Calculated properties

[HSE06-D3(BJ)//r²SCAN+rVV10] hydroxylated (101) surface of α-cristobalite SiO2, 4.9 OH nm⁻², all single silanols, reaction O-Mn(iPr-amd)* + H2O + H2O → O-Mn(OH)* + HiPr-amd + H2O (co-reactant's ligand exchange; following O-H* + Mn(iPr-amd)2 → O-Mn(iPr-amd)* + HiPr-amd; the grafted Mn is bonded to one O and one OH of the surface; iPr-amd = N,N'-diisopropylacetamidinato), slab model with a 1.63 nm² lateral cell (remark: not checked against measurements): energy of co-adsorbing both molecules ahead of reaction (negative when bound) = -1.25 eV, reaction energy after desorption of the gaseous product, relative to the separated reactants = 0.78 eV, best-site reaction energy including product desorption, from separated reactants to separated products (best of the sites found) = 0.58 eV, energy of the adsorbed products relative to the separated reactants, before desorption = -1.37 eV, E_des (both gaseous products together) = 2.14 eV
[r²SCAN+rVV10] hydroxylated α-Al2O3(0001) with 5.1 terminal and 5.1 bridging OH per nm², reaction O-H* + ZnEt2 → O-ZnEt* + C2H6 (first ligand exchange), simulation box cross-sectional area: 1.37 nm2 (remark: this method missed its lab check on barriers): transition-state energy above the adsorbed reactants = 0.59 eV, TS energy relative to isolated reactants = -0.18 eV, activation barrier for the reverse reaction, starting from the adsorbed products = 2.01 eV, overall barrier Eb (biggest climb from any state to a downstream state, up to and including desorption) = 0.59 eV
[harmonic transition-state theory on rev-vdW-DF2] reaction Ir(Me-amd)(CO)2* → Ir(Me-amd)(CO)* + CO* on Ir(111) precovered with 11.2 Al per nm², 1.61 nm² cell, Me-amd: N,N'-dimethylacetamidinate (remark: this method missed its lab check on clean surfaces' barriers; the barrier may be far too high, as the path may not begin at the reactant's lowest pose; the surface itself rearranges; the search may have missed a lower arrangement of the layer; may be too fast, as any rise to the separated fragments isn't counted): log10 γ at 300 °C, γ = reaction probability per gas-surface collision = 0.0
[r2SCAN] ZB InP, complex of the phosphorus vacancy and nitrogen substituting for phosphorus, ground-state structure at each charge state q (remark: one charge would lose its carrier to a band): E(3+/+) - E_VBM = -0.04 eV, dε(+3/+1)/dP, referenced to the VBM = -112 meV/GPa, pressure coefficient of the depth of the (+3/+1) charge transition level below the conduction band edge = 197 meV/GPa
[HSE06 on r²SCAN geometries] InGaZnO4 in the amorphous state, Zn atom (bonded to 5 O; 3.60 Å from the defect) at an O vacancy with one H 3.4 Å away (charge -1; as H on metal; the missing O was bonded to 3 In and 1 Ga; the metals nearest to the vacant site are Ga at 1.5 Å, Zn at 1.9 Å, Ga at 2.2 Å, Zn at 3.2 Å and Ga at 3.3 Å) (remark: such values missed their lab check; a learned potential made the glass; metals trap two of the electrons, and in HSE06 such forms are almost never as stable as charge +1): nuclear quadrupole coupling constant C_Q of ⁶⁷Zn = 17.8 MHz
[optB88-vdW//rev-vdW-DF2] the reaction CHCHC* → CHC* + CH* on Al-terminated D023-ZrAl3(110) (remark: the same calculation in rev-vdW-DF2 missed its lab check): intrinsic activation energy of the surface step, from the adsorbed reactant = 1.32 eV
[PBE0-D3(BJ)//ωB97X-D3(BJ)] the product complex of the gas-phase ligand exchange Ti(C2H5)Cl3 + Zn(C2H5)2 → Ti(C2H5)2Cl2 + Zn(C2H5)Cl, singlet (remark: not checked against measurements): relative enthalpy at 298 K (vs. separated reactants) = -46.0 kJ/mol
[RPBE on rescaled r²SCAN geometries] Rh (Fm-3m), Cl-O pair (Cl on Rh's site and interstitial O), supercell of 108 sites, d_pair = 3.10 Å, no host neighbors in common, CN(O–Rh) = 4 (remark: not checked against measurements; the interaction reaches far, so further shells and periodic images may matter): Eb (positive if bound) = 0.298 eV
[r²SCAN+rVV10] Pd_6 cluster supported on bare rutile TiO2(110), lowest-energy non-flat-lying structure (remark: depends on the slab's thickness): min. d(Pd–Pd), intracluster = 2.48 Å, shortest adsorbate–O(surface) distance = 2.02 Å, sum of the Bader charges of the cluster atoms = 0.61 e, μ_spin(cluster), Hirshfeld = 0.0 μ_B, adhesion energy relative to the free cluster frozen in its supported geometry (positive = bound) = 6.26 eV
[PBEsol ΔSCF on r²SCAN+rVV10 geometries] bare MgO(100), C atom (bonded to 3 H and C; one of 2 alike) of intact adsorbed AlMe2(OiPr), coverage 0.71 per nm² (remark: its lab check passed, but had no case like this): C 1s core ionization energy (relative to the vacuum level of the surface with no adsorbate, calibrated using one experimental peak) = 289.30 eV
[ωB97X-D3(BJ)] transition state of the gas-phase silylation Cu(dmap)2 + Si2H6 → Cu(SiH3)(dmap) + SiH3OCH(CH2N(CH3)2)(CH3), doublet path; dmap: 1-dimethylamino-2-propoxide: breaking copper–oxygen bond distance = 1.98 Å, Mayer bond order of the scissile copper–oxygen bond = 0.71, breaking Si–Si bond length = 2.53 Å, Mayer bond order of the breaking Si-Si bond = 0.69, Cu···Si separation in the nascent bond = 2.52 Å, Mayer bond index for the forming Cu-Si bond = 0.41
[r²SCAN+rVV10] Y-doped polar orthorhombic HfO2 (Pca2₁) with Y on 6.25% of cation sites and charge-compensating vacancies on 1.56% of O sites, (111) layer under equibiaxial strain of +2%, one Hf30Y2O63 special quasi-random cell, domain-wall-free switching with interchange of spacer and polar sublayers (remark: not checked against measurements; another path to the same state is lower): energy barrier for polarization reversal = 72.7 meV per formula unit
[r2SCAN] a-InZnO (In:Zn = 2:1), O atom (bonded to 2 In and 2 Zn; 2.53 Å from the defect) at an O vacancy holding one H (charge +1; as H on metal; the missing O was bonded to 4 In and 1 Zn; nearest metals Zn at 2.1 Å, In at 2.3 Å, In at 2.3 Å, In at 2.5 Å and In at 2.7 Å) (remark: not checked against measurements; a learned potential made the glass; without the cell's charged background, about 0.2 eV higher per unit of positive charge; with the core hole its sign may differ): O 1s XPS binding energy shift (initial-state approximation) referenced to the mean of all O sites in the defect-free film = 0.26 eV, O 1s binding energy shift without final-state effects, relative to the same atom in the absence of the defect = 0.15 eV
[r²SCAN+rVV10] hexagonal La2O3(0001) hydroxylated to 10.0 OH/nm², reaction OH* + aniline → NHPh* + H2O (surface group's replacement), slab model with a 1.20 nm² lateral cell (remark: the saddle covers only part of the step; the saddle may be that of another motion): change in the transition-state energy on including ZPE, versus separated reactants = -0.03 eV
[r²SCAN+rVV10//rev-vdW-DF2] dissociation of surface-bound cyclo[C(CHCH3)CHCHCHCH] into cyclo[C(CHCH2)CHCHCHCH]* and H* on NiAl(100) terminated by Al (remark: the same calculation in rev-vdW-DF2 missed its lab check; the barrier may be too low, as DFT didn't follow the whole path): intrinsic activation energy of the surface step, from the adsorbed reactant = 1.04 eV, Ea,app (from the gas-phase reactant) = -2.63 eV
[ωB97M-V/SMD//B3LYP-D4] sixth transition state in the aqueous cleavage of the Si-N bond of Si(NH2)F2-N(SiH3)2 (a cluster model of silicon nitride) by water (helped by NH3), 3 further explicit waters, etchant at 1 mol/L, associative path; at this point: H transfer: Si–N(leaving group) Wiberg bond index = 0.49, IAO atomic charge at the Si centre = 1.85 e, IAO-derived partial atomic charge on the N being displaced = -1.19 e
[r²SCAN on HSE06 geometries] 4H-SiC (P6_3mc), complex of gallium substituting for silicon and fluorine substituting for carbon, 4H polytype, charge +1, spin 1/2, on the hexagonal site of Si and the quasi-cubic site of C, about C1 symmetry, nucleus: C with 4 Si at 1.88 to 1.89 Å, 4.59 Å from the atom with the most spin (remark: this charge is never the stable one): local spin population from Voronoi analysis = 0.015 electrons
[optB88-vdW//rev-vdW-DF2] reaction 1/2 [ScI3]2(g) + 6 SiH2I2(g) → ScSi(s) + 5 SiHI3(g) + 7/2 H2(g) (remark: this method missed its lab check, putting depositions too far uphill): electronic energy change of the reaction, ΔE = 1.21 eV, ΔG at 200 °C with each gas at 1 bar = 0.36 eV, ΔG at 300 °C with each gas at 1 bar = 0.21 eV, ΔG at 400 °C with each gas at 1 bar = 0.05 eV
[HSE06 on r²SCAN+rVV10 geometries] WSi2N4/WSi2N4 bilayer at 0° twist in AbBcBbA BcCaCcB registry, layers pressed together at 1 GPa, registry given from bottom to top, anions as capital letters (remark: not checked against measurements): theoretical VBM–CBM gap = 2.55 eV
[HSE06] HfZrO4 (Pc), F on O's site next to Si on Hf's site, polar orthorhombic phase, Hf and Zr in alternate (001) planes, charge 0, spin 1/2, on the O site with 2 Hf and 1 Zr at a mean 2.11 Å, about C1 symmetry, nucleus: F with 1 Hf at 2.07 Å and 1 Zr at 2.19 Å, part of the defect, 2.64 Å from the atom with the most spin (remark: this charge is never the stable one; in a test radical the isotropic part was over 25% off the all-electron value): isotropic ¹⁹F hyperfine coupling constant = 234 MHz, ¹⁹F axial hyperfine parameter (A∥ − a_iso)/2 = 28.2 MHz
[r²SCAN-D4/SMD//B3LYP-D4] aqueous Si–N bond cleavage in Si(NHSiH3)2(NH2)-NHSiH3 (Si3N4 cluster model) by H2O with the assistance of NH3, extra explicit waters: 3, etchant: 1 M, mechanism: associative (remark: this method missed its lab check; in ωB97M-V/SMD it lies below a neighboring minimum, so is no barrier from that side): relative Gibbs energy of TS4 (hydrogen transfer, 25 °C, separated reactants taken as zero) = 43.1 kJ/mol
[harmonic transition-state theory on RPBE//rev-vdW-DF2] the reaction Cu(P(CH3)3)(Cp)* → Cu(Cp)* + P(CH3)3* on Al-terminated θ-CuAl2(001) precovered with 6.0 C2H5 per nm², 1.83 nm² cell (remark: the surface itself rearranges; it may split as it lands; the layer rearranges into a higher form than its reference, and a lower one may exist; the search may have missed a lower arrangement of the layer; getting through the layer probably has a higher barrier; may be too fast, as any rise to the separated fragments isn't counted; the reactant is unbound in this method, so this means little): log10 of the forward rate constant in s⁻¹ at 200 °C = -23.7, log10 of the forward rate constant in s⁻¹ at 300 °C = -17.6, log10 of the forward rate constant in s⁻¹ at 400 °C = -13.3
[rev-vdW-DF2] elementary step AlCl3* → AlCl2* + Cl* on CoAl(110) (Al/Co termination, PF3 precoverage 3.3 nm⁻²), slab area 0.91 × 10⁻¹⁴ cm² per cell (remark: further bonds break past the saddle): transition-state Al–Cl bond length for the bond being broken = 2.83 Å, rigid-slab imaginary frequency at the first-order saddle point, given as a positive number = 114 cm-1, net charge on the adsorbate at the saddle point (Bader partitioning) = -0.38 e, ΔZPE‡ (forward) = -0.02 eV
[PBEsol] (0001) face of beta-Si3N4 carrying 6.0 NH2 sites and 6.0 NH sites per nm², band of the torsion of CH3 bonded to C (one mode per cell) at the reacting site after the step N-H* + Mo(NtBu)2(NMe2)2 → N-Mo(NtBu)2(NMe2)* + HNMe2, computational cell 1.5 nm² in area (remark: not checked against measurements; the product may have lower forms; rough, from few k-points): total in-plane IR intensity per cell (both components added) = 0.6 km/mol
[optB88-vdW//rev-vdW-DF2] Ti(N(CH3)2)2Cl2 adsorbed on Al-terminated Al3Ti(110) precovered with 8.6 Cl per nm², slab area 1.4 × 10⁻¹⁴ cm² per cell (remark: the same calculation in rev-vdW-DF2 missed its lab check on clean surfaces; the surface itself rearranges; may include a further rebuilding of the surface; the layer is metastable; it binds differently on the clean surface): shift in adsorption energy vs. the clean surface (positive if weaker) = 1.34 eV
[r2SCAN] amorphous mixed oxide of indium, gallium and zinc in the atomic proportions 1:3:2, O atom (bonded to 1 In, 1 Ga and 1 Zn; 1.61 Å from the defect) at interstitial H (charge -1; as a hydroxyl; nearest metals Ga at 2.5 Å, Zn at 2.5 Å, Zn at 2.6 Å, Ga at 2.7 Å and In at 2.9 Å) (remark: not checked against measurements; a learned potential made the glass; metals trap two of the electrons, and in HSE06 such forms are almost never as stable as charge +1; includes a lasting rearrangement of the glass; without the cell's charged background, about 0.2 eV higher per unit of positive charge; with the core hole its sign may differ): O 1s XPS binding energy shift (initial-state approximation) referenced to the mean of all O sites in the defect-free film = -0.09 eV, O 1s binding energy shift without final-state effects, relative to the same atom in the absence of the defect = 0.44 eV
[HSE06 ΔSCF] SiO2 layer on the (001) surface of silicon, Si atom (bonded to 3 Si at 2.34 to 2.39 Å and 1 P at 2.35 Å; bonded to the added P; 2.4 Å into the Si from the interface) at P on Si's site with added H (charge +2; 2.7 Å into the Si from the interface) in a stack (remark: atoms' shifts narrowly missed their lab check; one small model of the interface; the frozen core made Si's shifts 12% too large in test molecules): Si 2p CLS vs. the same atom with the defect absent = 1.24 eV
[PBEsol] H diffusion in bulk Al (remark: the same calculation in r2SCAN missed its lab check): Q = E_f + Em (E_f = 0 if no defect must form) = 0.17 eV
[optB86b-vdW on r²SCAN geometries] Ti5Si3 (P63/mcm), interstitial Os (remark: not checked against measurements; a lower, disordered structure isn't counted): E_sol(Os) vs. bulk Os = 1.67 eV
[RPBE on rescaled r²SCAN geometries] TiSi2 (Cmcm), free-standing 1.04 nm diameter [100] nanowire, longitudinal transport at 300 K, one 21-atom Ti7Si14 unit per period (remark: not checked against measurements): conductance in the ballistic limit = 5.62 G₀, ballistic conductance per unit area = 0.506 ×10¹⁵ S/m², specific ballistic conductance (G/A) divided by its bulk value = 1.42, electrical conductivity normalized to the bulk value for the same constant relaxation time = 1.15
[r2SCAN] oxygen vacancy with incorporated sulfur near the interface between amorphous HfO2 and the amorphous SiO2 beneath it, 0.3 Å into the a-HfO2 from interface 1 (remark: one site in one model; shallow levels aren't counted; includes a wider rearrangement of the stack; a charge that is stable in HSE06 wasn't tried in r2SCAN): stable charge state at the a-HfO2 VBM = 3 e, stable defect charge for the Fermi level at the bottom of the conduction band of amorphous HfO2 = -1 e
[optB86b-vdW] a stack of α-In2Se3-type In2S3 (fourfold side down), α-In2Se3-type In2S3 (fourfold side down) and α-In2Se3-type In2S3 (fourfold side up) (bottom to top) in AbBcA BaAcB AcBbA stacking, sites lettered from the bottom, anions in capitals (remark: not checked against measurements; rough, as the gap is nearly or fully closed; this method probably binds layers somewhat too strongly): interlayer binding energy per unit area per interface = 19.93 meV Å⁻²